Computed values

Crystal & Symmetry & Case & Theory & Remark & Result & expt. \\
\hline
orthorhombic calcium hafnium sulfide Ca2HfS4 & Cmmm & - & r2SCAN & - & Ca phonon band center 188 cm^-1; Hf phonon band center 107 cm^-1; S phonon band center 239 cm^-1 & - \\
orthorhombic potassium zirconium oxide K2ZrO3 & Pnma & valence-band holes & HSE06+SOC & - & Seebeck coefficient at 900 K and a carrier concentration of 1e+18 cm⁻³ 800 uV/K; Seebeck coefficient at 900 K and a carrier concentration of 1e+19 cm⁻³ 602 uV/K; Seebeck coefficient at 900 K and a carrier concentration of 1e+20 cm⁻³ 404 uV/K; Seebeck coefficient at 900 K and a carrier concentration of 1e+21 cm⁻³ 210 uV/K & - \\
orthorhombic SrHfO3 & Pnma & - & r2SCAN & without LO-TO splitting & ω_max(Γ) 813 cm^-1 & - \\
hexagonal manganese chromium oxide Mn3CrO8 & P63mc & T = 600 K & r²SCAN+U & - & 50% thermal conductivity accumulation frequency 89 cm^-1; 90% thermal conductivity accumulation frequency 197 cm^-1 & - \\
orthorhombic cesium copper sulfide CsCuS4 & P212121 & - & r²SCAN+SOC & The holes are so heavy that they may hop rather than move in bands, which the calculation assumes & undoped conductivity σ divided by scattering time τ at 900 K 9.5e-05 ×10¹⁸ per Ω m s & - \\
monoclinic Ga2Se2S & Cc & - & r2SCAN & signs depend on the cell's orientation & frequency-doubling coefficient d33 -22.3 pm/V; frequency-doubling coefficient d31 13.8 pm/V; frequency-doubling coefficient d32 11.4 pm/V; frequency-doubling coefficient d13 -7.70 pm/V; frequency-doubling coefficient d11 -6.50 pm/V; frequency-doubling coefficient d12 -0.17 pm/V & - \\
LiInS2 & Pna21 & holes & HSE06+SOC & - & Seebeck coefficient at 300 K and a carrier concentration of 1e+18 cm⁻³ 582 uV/K; Seebeck coefficient at 300 K and a carrier concentration of 1e+19 cm⁻³ 386 uV/K; Seebeck coefficient at 300 K and a carrier concentration of 1e+20 cm⁻³ 204 uV/K; Seebeck coefficient at 300 K and a carrier concentration of 1e+21 cm⁻³ 83 uV/K & - \\
monoclinic MnPS3 & C2/m & T = 300 K & r²SCAN+rVV10 & - & median speed of the phonons responsible for heat conduction along the easiest heat-flow direction 3.0 km s⁻¹; median lifetime of heat-carrying phonons along the direction of highest thermal conductivity 14 ps & - \\
orthorhombic intermetallic Ba2In & Pnma & - & r2SCAN & - & Δa/a (%) per 1% ΔV/V 0.77; percent change in lattice parameter b per 1% change in volume 0.06; percentage change in lattice constant c for a volume change of 1% 0.17 & - \\
Al3AsTe3 & Cm & - & r²SCAN+rVV10 and r²SCAN & - & maximum thickness-shear electromechanical coupling coefficient k² 0.7 %; largest thin-film piezoelectric coefficient e_31,f 0.13 C/m2; maximum piezoelectric energy-harvesting figure of merit (FOM) 0.19 GPa & - \\
rhombohedral zinc manganese fluoride ZnMnF6 & R-3 & - & r²SCAN+U and HSE06 & - & max. polar LO freq. 723 cm^-1 & - \\
orthorhombic holmium gallium oxide Ho3GaO6 & Cmc21 & T = 300 K & r2SCAN & - & size of cubic forces relative to harmonic forces in per cent for classical thermal motion 16; percentage contribution of four-phonon processes to the scattering of heat-carrying phonons 5; percentage of κ_lat carried by phonon coherences 6 & - \\
K4Be3O5 & C2/c & - & HSE06 & - & electronic dielectric constant 2.48; refractive index n 1.57; optical anisotropy Δn 0.016; normal-incidence reflectance below the band gap 0.050; α_e 13.8 Å³ per formula unit & - \\
HoMoO4F & P21/c & - & r2SCAN & - & √⟨u_a²⟩ of Ho at 298 K 0.073 angstrom; √⟨u_b²⟩ of Ho at 298 K 0.077 angstrom; rms displacement of Ho along c at 298 K 0.068 angstrom; √⟨u_a²⟩ of Mo at 298 K 0.077 angstrom; √⟨u_b²⟩ of Mo at 298 K 0.068 angstrom; rms displacement of Mo along c at 298 K 0.074 angstrom & - \\
monoclinic silver manganese aluminum sulfide Ag2Mn2AlS6 & C2/m & - & r2SCAN & - & Ag phonon band center 68 cm^-1; Mn phonon band center 199 cm^-1; Al phonon band center 270 cm^-1; S phonon band center 225 cm^-1 & - \\
trigonal barium manganese tin oxide Ba3MnSn2O9 & P-3m1 & T = 300 K & r²SCAN+U & - & 50% thermal conductivity accumulation frequency 63 cm^-1; 90% thermal conductivity accumulation frequency 203 cm^-1 & - \\
CaMgP2O7 & P-1 & - & r2SCAN & - & minimum P–O interatomic distance 1.50 angstrom; minimum Mg–O interatomic distance 2.07 angstrom; minimum Ca–O interatomic distance 2.28 angstrom & - \\
orthorhombic potassium silver phosphide K2AgP & Cmcm & T = 300 K & r²SCAN+rVV10 & - & 50% thermal conductivity accumulation frequency at 100 nm grain size 52 cm^-1; 90% thermal conductivity accumulation frequency at 100 nm grain size 119 cm^-1 & - \\
Cu3VTeS3 & R3m & - & r²SCAN+SOC & The undoped crystal's own electrons and holes change the coefficient by 10 μV/K or more up to 10¹⁸ per cm³ at 900 K, and the second set's often at heavier doping and lower temperature too. Those values hang on the gap, and on giving electrons and holes the same relaxation time. r2SCAN usually makes a gap too narrow. HSE06 gives these bands a gap of 1.56 eV & thermoelectric power of the undoped crystal at 600 K with density-of-states scattering 716 uV/K; thermoelectric power of the undoped crystal at 900 K with density-of-states scattering 479 uV/K & - \\
orthorhombic Zn2PN3 & Cmc21 & - & r2SCAN & - & slope of the CB edge energy vs. temperature at T = 300 K in a fixed cell -0.21 meV/K; ZPR_c at fixed lattice constants -132 meV; conduction band edge shift at 300 K (fixed lattice) -165 meV & - \\
CoPd & Cmcm & - & PBEsol & - & minority-spin electron-phonon coupling constant λ 0.73; spin-resolved λ_tr for the minority channel 0.81 & - \\
Bi6SnSe10 & R-3m & - & r²SCAN and r²SCAN+rVV10 & - & total (electronic + ionic) dielectric constant 74.2 & - \\
monoclinic calcium niobium nitride Ca5NbN5 & Cm & - & r2SCAN & signs depend on the cell's orientation & piezo coefficient d31 -1.0 pC/N; piezo coefficient d32 1.7 pC/N; piezo coefficient d33 -0.8 pC/N; piezo coefficient d35 6.7 pC/N & - \\
beta-MnS & F-43m & - & r2SCAN & - & frequency of the highest phonon mode 348 cm^-1; mean vibrational frequency 204 cm^-1; first-moment Debye temperature 392 K; largest gap in the phonon spectrum 52 cm^-1; vibrational zero-point energy 38.0 meV per atom; specific isochoric heat capacity c_v at T = 298 K 0.521 J g⁻¹ K⁻¹ & MnS (NaCl type, Fm-3m): Debye temperature 299 K (298 K, diffraction, X-ray Debye-Waller factors) \\